r2SCAN+rVV10 run on Zr2HfNbSe8 (zirconium hafnium niobium selenide) [No. 12], -1% biaxial strain parallel to (100) finished: longest Nb–X distance (X = first-shell neighbor) = 2.623 angstrom, lattice strain perpendicular to the (100) planes = 0.707 %
r2SCAN+rVV10 run on NbReMo2Se8 (niobium rhenium molybdenum selenide) [No. 25], +1.5% biaxial strain parallel to (010) finished: longest Nb–X distance (X = first-shell neighbor) = 2.581 angstrom, lattice strain perpendicular to the (010) planes = -0.343 %
r2SCAN meta-GGA run on ordered Ta1.5Nb2.5Au [No. 38], P = 8 GPa finished: longest Nb–X distance (X = first-shell neighbor) = 3.415 angstrom, (V − V_0)/V_0 = -3.907 %
r2SCAN+D3(BJ) run on Ti2Nb2SeS [No. 74] finished: longest Nb–X distance (X = first-shell neighbor) = 3.325 angstrom
rVV10 run on TaNbPt2S6Se2 [No. 8], -1.5% biaxial strain parallel to (001) finished: longest Nb–X distance (X = first-shell neighbor) = 3.053 angstrom, lattice strain perpendicular to the (001) planes = 0.907 %
r2SCAN meta-GGA run on intermetallic Nb2Pd3 [No. 71], -1.5% uniaxial strain parallel to [010] finished: longest Nb–X distance (X = first-shell neighbor) = 3.032 angstrom, strain averaged over the two transverse directions = 0.616 %
r2SCAN meta-GGA run on NbW4Mo [C2/m], at 2 GPa finished: longest Nb–X distance (X = first-shell neighbor) = 2.766 angstrom, (V − V_0)/V_0 = -0.685 %
r2SCAN meta-GGA run on Ba2CaNbO6 (barium calcium niobium oxide) [No. 12], -1.5% uniaxial strain parallel to [100] finished: longest Nb–X distance (X = first-shell neighbor) = 1.988 angstrom, strain averaged over the two transverse directions = 0.433 %